DFT results

## rhombohedral ordered Cd0.5Hg0.5Se in R3m, No. 160, neutral cadmium antisite on the mercury site, 28-atom cell, from the pure elements
PBE+D4 results
remark: doubtful: it includes the strain energy of another functional's geometry
formation energy: -0.79 eV

## monoclinic ordered Sn2.5Ge0.5C2 in Cm, No. 8, neutral carbon vacancy defect (site 4 of 4), 30-atom cell, from the pure elements
rVV10 results
formation energy: -0.90 eV

## monoclinic ordered Hf0.5Zr0.25Ti0.25O2 in Cm, No. 8, neutral titanium antisite on the hafnium site (site 2 of 2), 36-atom cell, from the pure elements
SevenNet-l3i5 (machine-learned potential) results
formation energy: 1.75 eV

## BaSnP2O8 in C2/m, neutral O interstitial, 36-atom cell, from the pure elements
SevenNet-l3i5 (machine-learned potential) results
formation energy: 1.90 eV

## hexagonal MoNbTe4 in P-6m2, No. 187, neutral niobium vacancy defect, 24-atom cell, from the pure elements
rev-vdW-DF2 results
formation energy: 2.51 eV

## orthorhombic ordered Zr0.25Ti0.75Si2 in Amm2, No. 38, neutral titanium vacancy defect (site 2 of 2), 36-atom cell, from the pure elements
r2SCAN results
formation energy: 3.21 eV

## monoclinic Ge2BiSbTe5 in Cm, No. 8, neutral tellurium vacancy defect (site 2 of 5), 36-atom cell, from the pure elements
SevenNet-0 (machine-learned potential) results
formation energy: 0.73 eV

## cubic ordered ZnSe0.25S0.75 in P-43m, No. 215, neutral selenium antisite on the sulfur site, 32-atom cell, from the pure elements
LDA results
remark: doubtful: it includes the strain energy of another functional's geometry
formation energy: 0.42 eV

## monoclinic Ba2PbTiO6 in Cm, No. 8, neutral barium vacancy defect, 30-atom cell, from the pure elements
SevenNet-0 (machine-learned potential) results
formation energy: 7.88 eV

## trigonal TaW2MoN4 in P3m1, No. 156, neutral molybdenum antisite on the tungsten site (site 1 of 2), 32-atom cell, from the pure elements
r2SCAN+SOC results
remark: doubtful: it includes the strain energy of another functional's geometry
formation energy: -0.31 eV

## L10 NiFe in P4/mmm, No. 123, neutral nickel vacancy defect, 32-atom cell, Ni-rich
MACE-MPA-0 (machine-learned potential) results
formation energy: 1.94 eV

## orthorhombic CuAlSnO4 in Imma, No. 74, neutral tin antisite on the aluminum site, 28-atom cell, from the pure elements
PBE results
formation energy: 3.98 eV

## orthorhombic ordered Ta0.5Nb0.5N in Amm2, No. 38, neutral tantalum vacancy defect, under +3% of biaxial strain in the (11-20) plane, 32-atom cell, from the pure elements
PBE results
formation energy: 1.90 eV

## tetragonal LuSH in P4/nmm, No. 129, neutral interstitial hydrogen, 24-atom cell, from the pure elements
PET-OMat-S+D3(BJ) (machine-learned potential) results
remark: doubtful: the cell, or its vacuum, may be too small for this result
formation energy: 1.62 eV

## cubic ordered Sn0.25Si0.75C in P-43m, No. 215, neutral silicon vacancy defect, 32-atom cell, from the pure elements
SevenNet-0 (machine-learned potential) results
formation energy: 7.92 eV

## orthorhombic MgCdZnO3 in Imm2, No. 44, neutral interstitial hydrogen, 30-atom cell, from the pure elements
MACE-MPA-0 (machine-learned potential) results
formation energy: 0.22 eV

## TaSiC2 in R3m, neutral Ta vacancy, 28-atom cell, from the pure elements
PBE results
remark: doubtful: it includes the strain energy of another functional's geometry
formation energy: 3.39 eV

## trigonal ordered W0.5Mo0.5Al5 in P312, No. 149, neutral aluminum vacancy defect (site 4 of 5), 36-atom cell, from the pure elements
PET-OMAD-S (machine-learned potential) results
formation energy: 1.57 eV

## WTe2 (tungsten telluride), neutral tungsten vacancy defect in a sheet, 36-atom cell, Te-rich
SevenNet-l3i5 (machine-learned potential) results
formation energy: 0.42 eV

## cubic ordered Sn0.125Si0.875 in P-43m, No. 215, neutral silicon vacancy defect (next to 3 Si and 1 Sn), 32-atom cell, Si-rich
AM05 results
remark: doubtful: it includes the strain energy of another functional's geometry
formation energy: 2.58 eV

## monoclinic Al2NP in Cm, No. 8, neutral aluminum antisite on the phosphorus site, under -2.25% of biaxial strain in the (10-10) plane (on the ordered crystal's own axes), 32-atom cell, from the pure elements
PBE results
formation energy: 2.09 eV

## LuScNi2Sb2 in R3m, neutral Sc-on-Lu antisite, 24-atom cell, from the pure elements
MACE-MPA-0 (machine-learned potential) results
formation energy: -0.01 eV

## infinite-layer CaCuO2, neutral oxygen vacancy defect, 32-atom cell, from the pure elements
vdW-DF2 results
remark: doubtful: it includes the strain energy of another functional's geometry
formation energy: 2.41 eV

## Hf2S in P63/mmc, neutral Hf vacancy, 24-atom cell, Hf-rich
PW91 results
remark: doubtful: it includes the strain energy of another functional's geometry
formation energy: 2.77 eV

## Mg5ZnO6 in Cmmm, neutral Zn-on-Mg antisite (site 2 of 3), 24-atom cell, from the pure elements
LAK results
remark: doubtful: it includes the strain energy of another functional's geometry
formation energy: 2.77 eV

## SnSiO4 in Cmmm, neutral Si vacancy, 24-atom cell, from the pure elements
r2SCAN results
formation energy: 14.21 eV

## monoclinic Ga5AlSb6 in P2, No. 3, neutral gallium vacancy defect (site 3 of 3), 24-atom cell, from the pure elements
SevenNet-0 (machine-learned potential) results
formation energy: 1.19 eV

## monoclinic ordered CuGa0.5Al0.5O2 in C2/m, No. 12, neutral copper vacancy defect, under +2.4% of biaxial strain in the (10-10) plane, 32-atom cell, from the pure elements
r2SCAN+rVV10 results
remark: doubtful: it includes the strain energy of another functional's geometry
formation energy: 1.35 eV

## ZrTa3C4 in Pm-3m, neutral C vacancy (next to 4 Ta and 2 Zr), 32-atom cell, from the pure elements
PBEsol results
formation energy: 0.60 eV

## cubic ZrO2 in Fm-3m, neutral H interstitial, 24-atom cell, Zr-rich
PET-OMat-S+D3(BJ) (machine-learned potential) results
formation energy: 2.96 eV

## rhombohedral BeZnSe2 in R3m, No. 160, neutral beryllium antisite on the zinc site, 28-atom cell, from the pure elements
PBEsol results
formation energy: -0.38 eV

## tetragonal LiFeAs (lithium iron arsenide) in P4/nmm, No. 129, neutral arsenic vacancy defect, 24-atom cell, from the pure elements
SCAN results
remark: doubtful: it includes the strain energy of another functional's geometry
formation energy: 1.62 eV